According to DFT (r2SCAN), RbLiSO4 (rubidium lithium sulfate) in P21/c has a root mean square displacement (RMSD) of Rb along the crystallographic a axis at 298 K of 0.154 angstrom, a r.m.s. amplitude of vibration of rubidium parallel to the b axis at 298 K of 0.136 angstrom, an rms displacement of Rb along c at 298 K of 0.159 angstrom, a root mean square displacement (RMSD) of Li along the crystallographic a axis at 298 K of 0.131 angstrom, a r.m.s. amplitude of vibration of lithium parallel to the b axis at 298 K of 0.132 angstrom and an rms displacement of Li along c at 298 K of 0.130 angstrom. According to r2SCAN+rVV10, InS4Sb in P2/m (at 600 K) has a median v_g of heat-carrying phonons along the direction of lowest κ of 1.5 km s⁻¹ and a κ-weighted median phonon lifetime for transport along the least conductive direction of 30 ps. According to r2SCAN + SOC, holes in YSc2N3 (yttrium scandium nitride) in P-3m1 (remark: The undoped crystal's own electrons and holes change the coefficient by 10 μV/K or more up to 10¹⁹ per cm³ at 600 K and up to 10²⁰ at 900 K, and the second set's often at heavier doping and lower temperature too. Those values, of which some even have their sign reversed, hang on the gap, and on giving electrons and holes the same relaxation time. r2SCAN usually makes a gap too narrow. HSE06 gives these bands a gap of 0.91 eV) has a peak τ-scaled power factor σS²/τ at room temperature of 9.6 ×10¹⁰ W/(m K² s), a peak τ-scaled power factor σS²/τ at 600 K of 29 ×10¹⁰ W/(m K² s) and a peak τ-scaled power factor σS²/τ at 900 K of 54 ×10¹⁰ W/(m K² s). According to DFT (r2SCAN), LaAgOTe in P4/nmm has an ω_max of 498 cm^-1, a highest LO phonon frequency at Γ of 498 cm^-1, an average phonon frequency of 160 cm^-1, an equivalent Debye temperature for the first phonon frequency moment of 306 K, a largest phonon DOS gap of 56 cm^-1 and a zero-point vibrational energy of 29.7 meV/atom. According to r2SCAN+rVV10, CmHCl2 in R3m (at 600 K) has a lattice thermal conductivity κ_L of an individual 100 nm crystallite along the a axis of 4.2 W/mK, a lattice contribution to the thermal conductivity along b within one grain of size 100 nm of 4.2 W/mK and an intragrain lattice thermal conductivity along c for a grain size of 100 nm of 0.40 W/mK. At the r2SCAN + SOC level, holes in AgHg2BS4 in Pmn21 (remark: The undoped crystal's own electrons and holes change the coefficient by 10 μV/K or more up to 10¹⁸ per cm³ at 900 K, and the second set's often at heavier doping and lower temperature too. Those values hang on the gap, and on giving electrons and holes the same relaxation time. r2SCAN usually makes a gap too narrow. HSE06 gives these bands a gap of 1.63 eV) shows a thermoelectric power (TEP) at room temperature with doping of 1e+18 per cubic centimetre of 566 uV/K, a thermoelectric power (TEP) at room temperature with doping of 1e+19 per cubic centimetre of 370 uV/K, a thermoelectric power (TEP) at room temperature with doping of 1e+20 per cubic centimetre of 190 uV/K and a thermoelectric power (TEP) at room temperature with doping of 1e+21 per cubic centimetre of 67 uV/K. According to r2SCAN + SOC, rocksalt tin(II) sulfide (remark: The undoped crystal's own electrons and holes change the coefficient by 10 μV/K or more up to 10¹⁹ per cm³ at 300 K, up to 10²⁰ at 600 K and up to 10²⁰ at 900 K, and the second set's often at heavier doping and lower temperature too. Those values, of which some even have their sign reversed, hang on the gap, and on giving electrons and holes the same relaxation time. r2SCAN usually makes a gap too narrow. HSE06 gives these bands a gap of 0.15 eV) has a ratio of electrical conductivity to relaxation time at room temperature without doping of 0.78 ×10¹⁸ per Ω m s, a ratio of electrical conductivity to relaxation time at 600 K without doping of 6.0 ×10¹⁸ per Ω m s and a ratio of electrical conductivity to relaxation time at 900 K without doping of 14 ×10¹⁸ per Ω m s. At the HSE06 + SOC level, BiInSe3 (bismuth indium selenide) in R3m shows an intrinsic thermopower at room temperature with a scattering rate proportional to the density of states of -542 uV/K, an intrinsic thermopower at 600 K with a scattering rate proportional to the density of states of -319 uV/K and an intrinsic thermopower at 900 K with a scattering rate proportional to the density of states of -232 uV/K.